r²SCAN predicts that a (001)-cut slab of CaRhSn2 (about 15 Å thick) (remark: doubtful) has a density of states within about 0.2 eV of the Fermi level of 0.421 states/eV per atom.
HSE gives a Mn-on-Mo substitution (MnMo) (8-fold site) in Mo4Ta (I4/mmm) (1 in 20) a density of states within about 0.4 eV of the Fermi level of 0.387 states/eV per atom, a spin polarisation near the Fermi level of 12.32 %, a net spin moment of the cell of 2.369 μB and a largest spin moment on one atom of 3.891 μB.
BEEF-vdW gives a (100) slab of In8Sr (I4/mmm) (4.9 Å film) (remark: doubtful) a density of states within about 0.2 eV of the Fermi level of 0.887 states/eV per atom.
HSE predicts that Ga substituting for Si in Ag2ZnSiS4 (Pmn21) (1 in 4) has a calculated widest gap near the Fermi level of 2.404 eV and a calculated gap between filled and empty levels of 0.000 eV. In the lab, undoped Ag2ZnSiS4 (Pc) shows an optical gap of 3.28 eV.